First-principles data

We ran HSE06@PBE on beta-Ga2Se3 (Cc) (ε_biax = -1% in the (100) plane) and found that its theoretical E_g (direct) is 1.803 eV. Experimentally, unstrained Ga2Se3 (β, Cc) has a band gap of 1.98 eV (300 K, electrical).

We ran LDA on ZrWC2 (R-3m) (remark: doubtful: it includes the strain energy of another functional's geometry) and found that its E_form is -0.49 eV per atom.